Simulation summary

YCuSeTe (R-3m) / GW (G0W0@r2SCAN) / theoretical smallest direct gap 2.487 eV
SrLaZnNbO6 (P1) / SevenNet-0 (machine-learned potential) / formation energy -2.74 eV/atom